Computed values

Compound	Case	Theory	Remark	Energy with respect to hexagonal bulk (P-3m1) and isolated H2O molecules at 0 K [meV per cation]
free-standing La2O3 (11-20) thin film of 8 cation layers (hexagonal, P-3m1)	reference cell for hkl: 3.9 × 3.9 × 6.1 Å, adsorbate loading per face: 2 H2O per 41 Å²	r2SCAN on r2SCAN+rVV10 geometries	not checked against measurements	-36.4